First-principles data

Ti9Te16 (P2/m)
functional: r2SCAN+rVV10
average net Bader charge per Ti atom: 1.45 e
average net Bader charge per Te atom: -0.81 e

tantalite (ferrous tantalate)
functional: r2SCAN+U
average net Bader charge per Fe atom: 1.56 e
average net Bader charge per Ta atom: 3.00 e
average net Bader charge per O atom: -1.26 e

NbCuCs2S4 (Fddd)
functional: r2SCAN+rVV10
average net Bader charge per Cs atom: 0.83 e
average net Bader charge per Cu atom: 0.46 e
average net Bader charge per Nb atom: 1.86 e
average net Bader charge per S atom: -1.00 e

TbRhSb (Pnma)
functional: r²SCAN
average net Bader charge per Tb atom: 1.59 e
average net Bader charge per Rh atom: -1.10 e
average net Bader charge per Sb atom: -0.48 e

Ba2SiS4 (P21/m)
functional: r2SCAN+rVV10
average net Bader charge per Ba atom: 1.51 e
average net Bader charge per Si atom: 2.69 e
average net Bader charge per S atom: -1.43 e

HgAgTeI (R3m)
functional: r2SCAN+rVV10
average net Bader charge per Ag atom: 0.28 e
average net Bader charge per Hg atom: 0.21 e
average net Bader charge per Te atom: -0.15 e
average net Bader charge per I atom: -0.34 e

Zn6PdIr2 (P-31m)
functional: r²SCAN
average net Bader charge per Ir atom: -0.84 e
average net Bader charge per Pd atom: -0.52 e
average net Bader charge per Zn atom: 0.37 e

AlZnAu2 (C2/m)
functional: r²SCAN
average net Bader charge per Au atom: -1.20 e
average net Bader charge per Zn atom: 0.59 e
average net Bader charge per Al atom: 1.82 e

PuSc2Cs3Te6 (C2/m)
functional: r2SCAN+rVV10
average net Bader charge per Cs atom: 0.75 e
average net Bader charge per Sc atom: 1.73 e
average net Bader charge per Pu atom: 1.61 e
average net Bader charge per Te atom: -1.22 e

SnNi14Ti (P4/mmm)
functional: r²SCAN
average net Bader charge per Ti atom: 1.44 e
average net Bader charge per Ni atom: -0.14 e
average net Bader charge per Sn atom: 0.59 e

HfTl2Br4Cl2 (C2/m)
functional: r2SCAN+rVV10
average net Bader charge per Tl atom: 0.76 e
average net Bader charge per Hf atom: 2.38 e
average net Bader charge per Br atom: -0.63 e
average net Bader charge per Cl atom: -0.69 e

CuCaSr2Ba (P4/mmm)
functional: r²SCAN
average net Bader charge per Ba atom: 0.44 e
average net Bader charge per Sr atom: 0.92 e
average net Bader charge per Ca atom: 0.50 e
average net Bader charge per Cu atom: -2.58 e

GaPtMgSc (F-43m)
functional: r²SCAN
average net Bader charge per Sc atom: 1.55 e
average net Bader charge per Mg atom: 1.60 e
average net Bader charge per Pt atom: -2.26 e
average net Bader charge per Ga atom: -0.89 e

wurtzite-derived Mg2PN3
functional: r²SCAN
average net Bader charge per Mg atom: 1.71 e
average net Bader charge per P atom: 3.56 e
average net Bader charge per N atom: -2.33 e

CrB-type yttrium monosilicide
functional: r²SCAN
average net Bader charge per Y atom: 1.51 e
average net Bader charge per Si atom: -1.51 e

Zn2Pt2NiCoTi2 (P-4m2)
functional: r²SCAN
average net Bader charge per Ti atom: 1.53 e
average net Bader charge per Co atom: -0.19 e
average net Bader charge per Ni atom: -0.37 e
average net Bader charge per Pt atom: -1.55 e
average net Bader charge per Zn atom: 0.30 e

RuMoNb14 (Cmmm)
functional: r²SCAN
average net Bader charge per Nb atom: 0.15 e
average net Bader charge per Mo atom: -0.65 e
average net Bader charge per Ru atom: -1.45 e

Cu2La2CaO6 (I4/mmm)
functional: r²SCAN
average net Bader charge per Ca atom: 1.57 e
average net Bader charge per La atom: 2.11 e
average net Bader charge per Cu atom: 1.07 e
average net Bader charge per O atom: -1.32 e

Y6AlBi2 (P-62m)
functional: r2SCAN+rVV10
average net Bader charge per Y atom: 1.18 e
average net Bader charge per Al atom: -2.74 e
average net Bader charge per Bi atom: -2.16 e

Sc2RhPdAl4 (Amm2)
functional: r²SCAN
average net Bader charge per Sc atom: 1.57 e
average net Bader charge per Rh atom: -3.75 e
average net Bader charge per Pd atom: -3.31 e
average net Bader charge per Al atom: 0.98 e

CoPO4 (cobalt(III) phosphate) (Pna21)
functional: r2SCAN+U
average net Bader charge per Co atom: 1.79 e
average net Bader charge per P atom: 3.89 e
average net Bader charge per O atom: -1.42 e

PtRuU4 (P1)
functional: r²SCAN
average net Bader charge per U atom: 0.64 e
average net Bader charge per Ru atom: -1.04 e
average net Bader charge per Pt atom: -1.52 e

Pd2AgSe3 (P-3m1)
functional: r²SCAN
average net Bader charge per Ag atom: 0.36 e
average net Bader charge per Pd atom: 0.18 e
average net Bader charge per Se atom: -0.24 e

SnPdMg5 (P4/mmm)
functional: r²SCAN
average net Bader charge per Mg atom: 1.42 e
average net Bader charge per Pd atom: -4.07 e
average net Bader charge per Sn atom: -3.03 e

Cr4InNaS8 (F-43m)
functional: r²SCAN
average net Bader charge per Na atom: 0.83 e
average net Bader charge per In atom: 1.35 e
average net Bader charge per Cr atom: 1.42 e
average net Bader charge per S atom: -0.98 e

Y3PtZn3Si2 (P-62m)
functional: r²SCAN
average net Bader charge per Y atom: 1.65 e
average net Bader charge per Pt atom: -1.75 e
average net Bader charge per Zn atom: 0.00 e
average net Bader charge per Si atom: -1.60 e

InYCa2 (P4mm)
functional: r²SCAN
average net Bader charge per Ca atom: 1.09 e
average net Bader charge per Y atom: -0.05 e
average net Bader charge per In atom: -2.13 e

Ag7SeS2F2 (Imm2)
functional: r²SCAN
average net Bader charge per Ag atom: 0.46 e
average net Bader charge per Se atom: -0.47 e
average net Bader charge per S atom: -0.63 e
average net Bader charge per F atom: -0.76 e

In2GeS4 (C2/m)
functional: r²SCAN
average net Bader charge per In atom: 1.42 e
average net Bader charge per Ge atom: 0.96 e
average net Bader charge per S atom: -0.95 e

AuCu2Pt5Y2 (P4/mbm)
functional: r²SCAN
average net Bader charge per Y atom: 1.86 e
average net Bader charge per Pt atom: -0.70 e
average net Bader charge per Cu atom: 0.03 e
average net Bader charge per Au atom: -0.26 e

K2Re3S6 (C2/c)
functional: r²SCAN
average net Bader charge per K atom: 0.83 e
average net Bader charge per Re atom: 1.00 e
average net Bader charge per S atom: -0.78 e

Pd2NiCo (P4/mmm)
functional: r²SCAN
average net Bader charge per Co atom: 0.51 e
average net Bader charge per Ni atom: 0.20 e
average net Bader charge per Pd atom: -0.36 e